DFT results

We ran DFT-PBE on Ba2AgAuBi2 (space group P-6m2) and found that its average volume per atom is 34.1 Å3/atom.